Computed values

## BaIrPdIn$_{2}$ (P4/nmm)
PET-OMat-S (machine-learned potential) results
formation energy: -0.4 eV per atom